h-BN (P6₃/mmc, no. 194), B on the N site, at the measured lattice, charge -1, spin 1/2, about C3v symmetry, nucleus: B with 2 N at 1.46 Å and 1 B at 1.57 Å, 1.57 Å from the atom with the most spin, mean of 3 alike; r²SCAN on HSE06 geometries (remark: in a test radical the isotropic part was over 25% off the all-electron value); isotropic ¹¹B hyperfine coupling constant: -13.3 MHz; A_dip(¹¹B) (A∥ = A_iso + 2A_dip): 5.44 MHz